First-principles data

Within rev-vdW-DF2, adsorbed CH3C(O)CC(CH3)O on Mo(110) with preadsorbed O at 11.4 atoms/nm² (surface cell area 1.75 nm²) (remark: the layer has a lower arrangement that the search missed) is found to have a shortest adsorbate-to-substrate O–Mo bond distance of 2.15 angstrom, a shortest adsorbate-to-substrate C–Mo bond distance of 2.29 angstrom, a r_max(C–C), adsorbate-internal bonds of 1.49 angstrom and a length of the longest C-O bond within the adsorbed species of 1.33 angstrom.